DFT results

[DFT (PBEsol)] hexagonal HfB2: lowest optical-branch frequency at the BZ center (negative for an imaginary mode) = 450.8 cm⁻¹
[DFT-LDA] Sr2HfSnO6 (space group I4/m), +2% uniaxial strain along [110], other dimensions held: lowest optical-branch frequency at the BZ center (negative for an imaginary mode) = -90.95 cm⁻¹
[DFT (PBEsol)] CaAl2ZrO6 (space group P4/mmm): lowest optical-branch frequency at the BZ center (negative for an imaginary mode) = -239.3 cm⁻¹
[DFT (PBE)] GaAlBi2 (space group P3m1): lowest optical-branch frequency at the BZ center (negative for an imaginary mode) = 26.17 cm⁻¹
[MACE-MPA-0 (machine-learned potential)] La2ScInO6 (space group Fm-3m): lowest optical-branch frequency at the BZ center (negative for an imaginary mode) = -283.2 cm⁻¹
[vdW-DF] Rh2S3 (space group R-3c), at 1.5 GPa: lowest optical-branch frequency at the BZ center (negative for an imaginary mode) = 145.7 cm⁻¹
[RPBE] AgIn (space group P-6m2), +2.25% uniaxial strain along [11-20]: lowest optical-branch frequency at the BZ center (negative for an imaginary mode) = 59.50 cm⁻¹
[PET-MAD-S 1.6+D3(BJ) (machine-learned potential)] AlBN2 (space group P-4m2): lowest optical-branch frequency at the BZ center (negative for an imaginary mode) = 448.3 cm⁻¹